With r²SCAN, we obtain for a neutral Nb vacancy in Ba2NbN3 in C2/c (24-atom cell) a net spin moment of the cell of 5 μB. With r²SCAN, we obtain for YSi2TaO8 in I-4m2 an electron effective mass of 2.07 electron masses. Calculations on a neutral O vacancy (4-fold site) in CaBi2ZrO6 in R3 (30-site supercell) with HSE06 yield a mean outward shift of the defect site's first shell of neighbours of 0.010 Å and a largest shift of a host atom of 0.397 Å. Calculations on KMgSbBr2Cl4 in C2 with PBEsol (remark: doubtful) yield an electron effective mass of 1.12 electron masses.